First-principles data

PBE0-D3(BJ)/SMD//B3LYP-D4 gives the aqueous-phase Ge–Ge cleavage reaction of GeH₂F-GeH₃ (a cluster model for Ge) with F⁻ (direct mechanism with no adduct intermediate, 3 additional explicit waters, etchant concentration 1 mol/L) (remark: this method missed its lab check; the change with temperature is unreliable; ωB97M-V's barriers for Ge and SiGe are far above those from measured etch rates) a log10 of the Eyring rate per bond in s⁻¹ (80 °C, 1 mol/L of etchant) of -7.8.
LC-ωPBE-D3(BJ)/SMD//B3LYP-D4 predicts that the aqueous cleavage of the Zn-O bond of Zn(OH)(H2O)2-OSn(OH)3 (a cluster model of an oxide of In, Ga, Zn or Sn, such as IGZO or ITO) by F⁻ (3 further explicit waters, etchant at 1 mol/L, a path on which the metal first binds the new group) (remark: this method missed its lab check; the change with temperature is unreliable; the metal has fewer neighbors than in many solids, so may react far more easily than its film; the metal may hold too few waters; ωB97M-V's barriers on metals are below measured ones; forms with a further bridge, which can be much lower, were left out) has a log10 of the Eyring rate per bond in s⁻¹ (80 °C, 1 mol/L of etchant) of 7.1.
r²SCAN-D4/SMD//B3LYP-D4 gives the wet-etch reaction in which aqueous OH⁻ breaks the Ge-Ge bond of germanium modeled as a Ge(GeH₃)₃-GeH₃ cluster (direct mechanism with no adduct intermediate, 3 additional explicit waters, etchant concentration 1 mol/L) (remark: this method missed its lab check; the change with temperature is unreliable; ωB97M-V's barriers for Ge and SiGe are far above those from measured etch rates) a log10 of the Eyring rate per bond in s⁻¹ (80 °C, 1 mol/L of etchant) of -4.2.
ωB97M-V/C-PCM//B3LYP-D4 gives the aqueous cleavage of the Si-N bond of SiF3-NHSiH3 (a cluster model of silicon nitride) by acetic acid (with 3 extra explicit water molecules and 1 M etchant, via an associative route) (remark: this method missed its lab check; the change with temperature is unreliable; ωB97M-V's Si-N barriers are far below those from measured etch rates) a log10 of the Eyring rate per bond in s⁻¹ (80 °C, 1 mol/L of etchant) of 5.2.
LC-ωPBE-D3(BJ)/SMD//B3LYP-D4 predicts that the aqueous cleavage of the Si-H bond of Si(SiH3)(PH2)(OH)-H (a cluster model of silicon with phosphorus) by OH⁻ (with 3 extra explicit water molecules and 1 M etchant, via an associative route) (remark: this method missed its lab check; the change with temperature is unreliable) has a log10 of the Eyring rate per bond in s⁻¹ (80 °C, 1 mol/L of etchant) of 4.3.
LC-ωPBE-D3(BJ)/SMD//B3LYP-D4 gives the aqueous cleavage of the Si-O bond of Si(CH(CH3)2)(OH)2-OSiH3 (a cluster model of a low-k film or a silane's monolayer) by F⁻ (with 3 extra explicit water molecules and 1 M etchant, via an associative route) (remark: this method missed its lab check; the change with temperature is unreliable) a log10 of the Eyring rate per bond in s⁻¹ (80 °C, 1 mol/L of etchant) of -1.3.
LC-ωPBE-D3(BJ)/SMD//B3LYP-D4 gives neutral aqueous hydrolysis of SiH₂(OH)–Ge(GeH₃)₃ (a cluster mimicking SiGe) at the Si–Ge bond (in neat water with 3 additional explicit waters, direct route without adduct formation) (remark: this method missed its lab check; the change with temperature is unreliable; ωB97M-V's barriers for Ge and SiGe are far above those from measured etch rates) a log10 of the Eyring rate per bond in s⁻¹ (80 °C, in pure water) of -1.4 and a log10 of the Eyring rate per bond in s⁻¹ (160 °C, in pure water) of -0.2.
LC-ωPBE-D3(BJ)/SMD//B3LYP-D4 predicts that Zr–O bond cleavage in Zr(OH)₃-OZr(OH)₃ (a cluster model of ZrO₂) by Cl⁻ in aqueous solution (3 extra explicit H2O, [etchant] = 1 M, incoming ligand coordinates to the metal first) (remark: this method missed its lab check; the change with temperature is unreliable; the metal has fewer neighbors than in many solids, so may react far more easily than its film; the metal may hold too few waters; ωB97M-V's barriers on metals are below measured ones; forms with a further bridge, which can be much lower, were left out) has a log10 of the Eyring rate per bond in s⁻¹ (80 °C, 1 mol/L of etchant) of 4.8.
PBE0-D3(BJ)/SMD//B3LYP-D4 gives the aqueous-phase reaction of F⁻/NH₄⁺ with the low-k OSG model cluster Si(OH)₃–CH₃ that breaks the Si–C bond (with 3 extra water molecules treated explicitly, 1 mol L⁻¹ preassembled etchant, via an associative pathway) (remark: this method missed its lab check; the change with temperature is unreliable) a log10 of the Eyring rate per bond in s⁻¹ (80 °C, 1 mol/L of preassociated etchant) of -12.7.
LC-ωPBE-D3(BJ)/SMD//B3LYP-D4 predicts that the aqueous cleavage of the Si-Si bond of SiH3-SiH3 (a cluster model of silicon) by HO2⁻ (keeping its O-O bond) (with 3 extra explicit water molecules and 1 M etchant, via an associative route) (remark: this method missed its lab check; the change with temperature is unreliable) has a log10 of the Eyring rate per bond in s⁻¹ (80 °C, 1 mol/L of etchant) of 0.5.
ωB97M-V/C-PCM//B3LYP-D4 gives the aqueous cleavage of the Si-O bond of Si(OSiH3)F2-OSiH3 (a cluster model of SiO2) by water (helped by acetic acid) (with 3 extra explicit water molecules and 1 M etchant, via an associative route) (remark: this method missed its lab check; the change with temperature is unreliable) a log10 of the Eyring rate per bond in s⁻¹ (80 °C, 1 mol/L of etchant) of 2.6.
r²SCAN-D4/SMD//B3LYP-D4 gives neutral aqueous hydrolysis of GeCl₃–OGeH₃ (a cluster mimicking GeO₂) at the Ge–O bond (3 additional explicit water molecules, pure water, associative mechanism) (remark: this method missed its lab check; the change with temperature is unreliable; the vibrations don't confirm a saddle) a log10 of the Eyring rate per bond in s⁻¹ (80 °C, in pure water) of 6.0 and a log10 of the Eyring rate per bond in s⁻¹ (160 °C, in pure water) of 5.6.
ωB97M-V/C-PCM//B3LYP-D4 gives the aqueous cleavage of the Si-C bond of SiF-CH2 at a corner of the cage Si4(CH2)6, whose other corners bear H (a cluster model of SiC) by water (3 additional explicit water molecules, pure water, associative mechanism) (remark: this method missed its lab check; the change with temperature is unreliable) a log10 of the Eyring rate per bond in s⁻¹ (80 °C, in pure water) of -18.2 and a log10 of the Eyring rate per bond in s⁻¹ (160 °C, in pure water) of -13.8.
PBE0-D3(BJ)/SMD//B3LYP-D4 predicts that neutral aqueous hydrolysis of In(OH)₂(H₂O)–PH₂ (a cluster mimicking InP) at the In–P bond (hydrolysis pathway, in pure water, 4 extra water molecules treated explicitly) (remark: this method missed its lab check; the change with temperature is unreliable; rough, as its top isn't a saddle; the metal has fewer neighbors than in many solids, so may react far more easily than its film; the metal may hold too few waters; ωB97M-V's barriers on metals are below measured ones) has a log10 of the Eyring rate per bond in s⁻¹ (80 °C, in pure water) of -4.5 and a log10 of the Eyring rate per bond in s⁻¹ (160 °C, in pure water) of -3.0.
PBE0-D3(BJ)/SMD//B3LYP-D4 predicts that the aqueous-phase oxidation of SiH₂(GeH₃)-GeH₃ (a cluster representing SiGe) at the Si-Ge bond by the ClO⁻ ion (3 extra explicit H2O, [etchant] = 1 M, multistep oxidation pathway) (remark: this method missed its lab check; the change with temperature is unreliable; ωB97M-V's barriers for Ge and SiGe are far above those from measured etch rates) has a log10 of the Eyring rate per bond in s⁻¹ (80 °C, 1 mol/L of etchant) of 3.9.
DLPNO-CCSD(T)/CBS//B3LYP-D4 plus ωB97M-V/SMD solvation predicts that the cleavage of the Si–Si bond in the Si cluster model Si(OH)₃-SiH₂OH by HF in water (with 3 extra explicit water molecules and 1 M etchant, via an associative route) (remark: this method missed its lab check; the change with temperature is unreliable) has a log10 of the Eyring rate per bond in s⁻¹ (80 °C, 1 mol/L of etchant) of -2.4.